DFT results

With HSE06, we obtain for MgY2Rh2 in Immm (at 3 GPa) a lowest zone-center optical phonon frequency (negative if imaginary) of 104.4 cm^-1.
Calculations on Mg2Y3Ag in P4/mmm with optB88-vdW yield an enthalpy of formation of -0.19 eV per atom.